Computed values

| crystal | symmetry | case | method | remark | result |
|---|---|---|---|---|---|
| N(CH3)2 adsorbed on Si-terminated Mo3Si(110) precovered with 8.9 C per nm² | - | 1.35 nm² cell | rev-vdW-DF2 | this method missed its lab check on clean surfaces; the surface itself rearranges; may include a further rebuilding of the surface | formation energy E_f with respect to gaseous CH4, NH3 and H2 0.52 eV; coverage-induced change in adsorption energy from the clean surface (positive if weaker) -0.45 eV |
| ceria (CeO2) | - | carbon on the oxygen site | HSE06 | this charge state isn't settled | nearest-neighbor C-O distance (charge state +6) 1.28 Å; displacement of C from the lattice site in charge state +6 1.35 Å; nearest-neighbor C-O distance (charge state +1) 1.29 Å; displacement of C from the lattice site in charge state +1 0.46 Å; nearest-neighbor C-Ce distance (charge state -2) 2.30 Å; displacement of C from the lattice site in charge state -2 0.00 Å |
| zinc cluster containing 4 atoms, supported on aluminum(111) | - | lowest-energy geometry found, no chemical reaction with the support | r2SCAN+rVV10 | this method missed its lab check | average adatom–adatom binding energy per atom of the cluster, isolated-adatom reference (positive = attractive) 0.36 eV; energy to remove one atom from the cluster as an isolated adatom 0.55 eV; energy per atom above the bulk-metal reference 0.37 eV; per-atom atomization energy of the supported cluster, to free atoms and the bare surface 1.31 eV; energy to split into supported clusters of 2 and 2 atoms 0.74 eV |
| rhombohedral LaAlO3 | R-3c | hydrogen-strontium pair (H_i–Sr_La), charge 0, C1 symmetry, local vibrational mode: the 3rd highest of 3, a bend or wag of H across its bond to O | RPBE at r2SCAN's lattice | - | harmonic wavenumber 998 1/cm |
| surface decomposition of Si2Cl6* to SiCl2SiCl3* + Cl* on the Si termination of Mo5Si3(110) | - | - | optB88-vdW//rev-vdW-DF2 | the same calculation in rev-vdW-DF2 missed its lab check | activation barrier relative to the adsorbed reactant 0.30 eV; saddle-point energy with respect to the gaseous reactant -0.38 eV |
| reaction Ir(hfac)(CO)2* → Ir(CO)2* + hfac* on Ir(111) precovered with 4.3 C2H5 per nm² | - | 1.61 nm² cell, hfac: hexafluoroacetylacetonate | harmonic transition-state theory on RPBE//rev-vdW-DF2 | the barrier may be too high, as the path starts above the reactants' lowest state; any barrier to entering the layer is left out; may be too fast, as any rise to the separated fragments isn't counted | decadic logarithm of the reactive sticking coefficient at 300 °C in the absence of blocking by the layer -45.9 |
| amorphous multicomponent oxide with In, Ga and Zn cations in a mole ratio of 1:2:1 | - | Zn atom (bonded to 4 O; 3.47 Å from the defect) at interstitial H (charge -1; as a hydroxyl; nearest metals Ga at 2.5 Å, Ga at 2.5 Å, Ga at 2.8 Å, In at 2.8 Å and In at 3.0 Å) | r2SCAN | such values missed their lab check; a learned potential made the glass; it may ionize in a larger cell; metals trap two of the electrons, and in HSE06 such forms are almost never as stable as charge +1; includes a lasting rearrangement of the glass; the sign means little, as η is near 1 | ⁶⁷Zn quadrupole coupling C_Q (eQV_zz/h) 27.4 MHz; η_Q 0.95 |
| SiO2/4H-SiC(1-100) interface | - | Si dangling bond (backed by three C) (charge 0; spin moment 1 μB; 0.3 Å into the 4H-SiC from the interface; nearest its centre are Si at 0.0 Å, C at 1.9 Å and C at 1.9 Å) in a stack | PBEsol on HSE06 geometries | atoms' shifts narrowly missed their lab check; one small model of the interface | defect-induced initial-state Si 2p core-level shift for one atom 0.0 Å from the defect center 0.19 eV; defect-induced C 1s XPS binding energy shift in the initial-state approximation, averaged over 3 atoms located 1.9 Å from the center of the defect 0.11 eV; defect-induced Si 2p XPS binding energy shift in the initial-state approximation, averaged over 4 atoms located 3.0 Å from the center of the defect 0.01 eV; defect-induced Si 2p XPS binding energy shift in the initial-state approximation, averaged over 5 atoms located 3.1 Å from the center of the defect 0.01 eV; defect-induced initial-state O 1s core-level shift for one atom 3.3 Å from the defect center 0.01 eV; defect-induced O 1s XPS binding energy shift in the initial-state approximation, averaged over 3 atoms located 3.4 Å from the center of the defect 0.01 eV |